Computed values

r2SCAN+rVV10 gives amorphous As35Ge23Se42 (remark: a learned potential made the glass; this method failed its lab check; its conductivities tend to be low) a kAF (T = 600 K) of 0.159 W m-1 K-1.
r2SCAN+rVV10 predicts that amorphous Si72Ca17Al11 oxynitride with 59% N (remark: a learned potential made the glass; this method failed its lab check; its conductivities tend to be low) has a kAF (T = 100 K) of 0.448 W m-1 K-1, a kAF (T = 150 K) of 0.685 W m-1 K-1, a kAF (T = 200 K) of 0.860 W m-1 K-1, a kAF (T = 250 K) of 0.990 W m-1 K-1, a kAF (T = 400 K) of 1.22 W m-1 K-1 and a kAF (T = 500 K) of 1.30 W m-1 K-1.